| Formula | Symmetry | System | Method | Remark | Result | experimental value |
|---|---|---|---|---|---|---|
| monoclinic Ag2AuF6Ga | C2/m | (010) face, film thickness 4.3 Å | HSE06 | - | ionization potential 7.30 eV | - |
| orthorhombic AsFeTa | Pnma | Ta-site vanadium, 1 out of 8 | GGA-PBEsol | - | D(E) averaged from about 0.4 eV below to about 0.4 eV above EF 0.617 states/eV per atom | - |
| monoclinic Mg2STe3Zn2 | Pm | S-site P, 1 out of 4 | r²SCAN | - | substitution energy E_sub 2.55 eV | - |
| triclinic Ge2Si2Sn3 | P1 | neutral Ge vacancy (site 2 of 4), supercell of 28 atoms | HSE06 | - | computed energy of the lowest unoccupied state relative to the highest occupied state 0.000 eV | - |
| orthorhombic ordered PbS0.5Te0.5 | Pmc21 | Pb-site In (6-fold site), 1 out of 16 | r²SCAN | - | lattice parameter along the a axis 4.293 angstrom; b-axis length 7.489 angstrom; length of lattice vector c 8.195 angstrom; change in cell volume per atom 0.145 % | - |
| LiCl2 | P-1 | (100) surface, 17.5 Å film | HISS | - | computed E_gap 5.08 eV | - |
| VTe4 | P4/mcc | (100) surface, 12.7 Å film | GGA-PBEsol | - | mean nearest-neighbour distance 2.784 angstrom; distance between the top and bottom atomic planes of the slab 10.51 angstrom; minimum distance between any two atoms 2.764 angstrom | - |
| tetragonal InPd12Zr3 | P4/mmm | neutral Zr vacancy (site 2 of 2), 32-atom host supercell, chemical potentials taken from the elemental phases | r²SCAN | - | defect formation energy 4.99 eV | - |
| TeS | P1 | - | GGA-PBEsol | - | lattice parameter along the a axis 4.063 angstrom; b-axis length 4.184 angstrom; length of lattice vector c 10.47 angstrom | - |
| YB6 | Pm-3m | Pt substituting for Y, 1 in 4 | GGA-PBEsol | - | lattice parameter along the a axis 4.129 angstrom; average of the 24 shortest interatomic distances from the doping site 3.088 angstrom; change in cell volume per atom 3.830 % | - |
| orthorhombic Cu2GeHgS2Te2 | Fmm2 | (110) face, film thickness 5.8 Å | MACE-MPA-0 (machine-learned potential) | - | surface energy σ 0.17 J m-2 | - |
| hexagonal Mn2Te3 | P63/mcm | (10-11) face, film thickness 6.1 Å | MACE-MPA-0 (machine-learned potential) | - | surface energy σ 0.32 J m-2 | - |
| tetragonal CaGa4V2 | I4/mmm | - | PET-OMAD-S (machine-learned potential) | - | lowest zone-center optical phonon frequency (negative if imaginary) 115.9 1/cm | - |
| monoclinic C2NO3Ti6 | C2/m | neutral Ti vacancy (site 2 of 2), supercell of 36 atoms | r²SCAN | - | D(E) averaged from about 0.4 eV below to about 0.4 eV above EF 0.377 states/eV per atom | - |
| orthorhombic GaPd2Y | Pnma | (100) face, film thickness 7.3 Å | r²SCAN+D3(BJ)-ATM | - | surface energy σ 1.78 J m-2 | - |
| monoclinic Al2In2PSb3 | Cm | (010) face, film thickness 8.7 Å | GGA-PBEsol | - | surface energy σ 0.54 J m-2 | - |
| hexagonal Ho2O3 | - | - | GGA-PBEsol | not the ground state | lattice parameter along the a axis 3.621 angstrom; length of lattice vector c 5.759 angstrom; ρ 9.595 g/cm^3; mean nearest-neighbour distance 2.250 angstrom; minimum distance between any two atoms 2.182 angstrom | Ho2O3 (Ia-3): density 8414 kg/m³ |
| U2Ru2Sn | P4/mbm | (100) surface, 11.2 Å film | r²SCAN | - | surface energy σ 1.71 J m-2 | - |
| monoclinic AuCsSSe2 | C2/c | (001) face, film thickness 3.5 Å | r²SCAN+D3(BJ)+SOC | doubtful: it includes the strain energy of another functional's geometry | surface energy σ 0.19 J m-2 | - |
| triclinic As3In6NP2 | P1 | As-site Se (site 1 of 3), 1 out of 12 | BEEF-vdW | doubtful: it includes the strain energy of another functional's geometry | substitution energy E_sub -0.86 eV | - |
| La6C2N | C2/m | (010) surface, 3.6 Å film | HSE06 | - | WF 2.41 eV | - |
| monoclinic Al12Sr | C2/m | Al-site Ga (site 3 of 3), 1 out of 24 | r²SCAN+SOC | - | D(E) averaged from about 0.4 eV below to about 0.4 eV above EF 0.388 states/eV per atom | - |
| tetragonal Al4CoIr5 | P4/mmm | - | GGA-PBEsol | - | C13 202.0 GPa; C33 353.9 GPa; C44 151.0 GPa; maximum spin magnetic moment on a single atom 2.021 Bohr magnetons; VRH Poisson's ratio 0.296; speed of sound (longitudinal, polycrystalline) 5.395 km/s | - |
| Hg5ZnTe6 | P3m1 | Ag substituting for Hg (site 3 of 5), 1 in 15 | HSE06 | doubtful: it includes the strain energy of another functional's geometry | substitution energy E_sub 0.56 eV | - |
| monoclinic GeIn2SnTe4 | P2/m | neutral Ge vacancy, supercell of 32 atoms | HISS | - | D(E) averaged from about 0.4 eV below to about 0.4 eV above EF 0.314 states/eV per atom | - |
| tetragonal FeGaHf4 | P4/mcc | (110) face, film thickness 9.0 Å | r²SCAN | - | D(E) averaged from about 0.2 eV below to about 0.2 eV above EF 0.782 states/eV per atom | - |
| triclinic AgCl6Na | P-1 | Cl-site S (3-fold site), 1 out of 24 | rVV10 | - | substitution energy E_sub 2.08 eV | - |
| monoclinic InO4V | C2/m | In-site Cu (site 1 of 2), 1 out of 4 | GGA-PBEsol | - | substitution energy E_sub 4.12 eV | - |
| MnAu2Ga | Fm-3m | (110) surface, 4.5 Å film | LDA | - | D(E) averaged from about 0.2 eV below to about 0.2 eV above EF 0.541 states/eV per atom; maximum spin magnetic moment on a single atom 4.012 Bohr magnetons | - |
| rhombohedral CuGa4Ni2Y | R-3m | (11-20) face, film thickness 8.1 Å | GGA-PBEsol | - | surface energy σ 1.33 J m-2 | - |
| β-Cr2N | P-31m | - | r²SCAN+rVV10 | - | D(E) averaged from about 0.4 eV below to about 0.4 eV above EF 1.017 states/eV per atom | - |
| Au3Cu13 | Amm2 | Pt substituting for Au (next to 2 Au and 10 Cu), 1 in 6 | HSE06 | doubtful: it includes the strain energy of another functional's geometry | substitution energy E_sub -0.51 eV | - |